First-principles data

crystal  case  functional  remark  fraction of the band's vibrational character from the assigned motion [%]
adsorbate-free Ru(0001)  band of the rock of CH3 bonded to N (mixed with the antisymmetric N-C stretch of CH3 bonded to N; the 3rd highest in wavenumber of 4 such; one mode per cell) at the reacting site after the step Ta(NMe2)5 → Ta(NMe2)4* + NMe2*, slab model with a cell area of 1.0 nm²  r²SCAN+rVV10  the product may have lower forms  45
alpha-cristobalite SiO2 (101) surface carrying 4.9 × 10¹⁴ single silanols/cm²  band of the bend of OH bonded to Mg and Si (mixed with the Si-O stretch of OH bonded to Mg and Si; the lower in wavenumber of 2 such; one mode per cell) at the reacting site after the step Mg-O-H* + HfCl4 → Mg-O-HfCl3* + HCl (earlier: MgCp2 binds at O-H and loses Cp as CpH, then H2O replaces the grafted group's Cp with OH, releasing CpH), slab model with a cell area of 1.6 nm²  r²SCAN+rVV10  the product may have lower forms  64